First-principles data

## LaH2(110) (Fm-3m)/Lu2Sn2O7(110) (Fd-3m) interface
r²SCAN+rVV10 results
remark: this method failed a lab check: work of separation
work of separation: 2.20 J m⁻²

## HfSi(001) (Pnma) deposited on Al6Ge5(11-20) (R-3c)
r²SCAN+rVV10 with HSE06 band edges results
remark: this method failed a lab check: a barrier's change between two metals on one substrate
Schottky barrier Φ_n: 0.56 eV
Schottky barrier Φ_p: 0.24 eV